HfTiNb2Se2Te6 in P1 by rVV10 => computed band-gap energy 0.00 eV